Computed values

TaSi3 in contact with a-HfO2 by r2SCAN (remark: a learned potential made the glass) => vacuum work function of the electrode cleaved from the insulator 4.57 eV, unrelaxed interfacial separation energy per unit area 1.81 J/m^2
CaLa in contact with a-HfO2 by r2SCAN (remark: a learned potential made the glass) => vacuum work function of the electrode cleaved from the insulator 2.80 eV
AuMo in contact with a-HfO2 by r2SCAN (remark: a learned potential made the glass) => vacuum work function of the electrode cleaved from the insulator 4.46 eV, unrelaxed interfacial separation energy per unit area 1.27 J/m^2
PtZr on amorphous HfO2 by r2SCAN (remark: a learned potential made the glass) => vacuum work function of the electrode cleaved from the insulator 3.50 eV, unrelaxed interfacial separation energy per unit area 3.10 J/m^2
Al3Si in contact with a-Al2O3 by r2SCAN (remark: a learned potential made the glass) => vacuum work function of the electrode cleaved from the insulator 4.22 eV, unrelaxed interfacial separation energy per unit area 1.80 J/m^2
Sb3Pd on amorphous HfSiO4 by r2SCAN (remark: a learned potential made the glass) => vacuum work function of the electrode cleaved from the insulator 4.38 eV, unrelaxed interfacial separation energy per unit area 0.141 J/m^2
CdNi on amorphous Al2O3 by r2SCAN (remark: a learned potential made the glass) => vacuum work function of the electrode cleaved from the insulator 3.89 eV, unrelaxed interfacial separation energy per unit area 0.656 J/m^2
MgSr in contact with a-Al2O3 by r2SCAN (remark: a learned potential made the glass) => vacuum work function of the electrode cleaved from the insulator 2.63 eV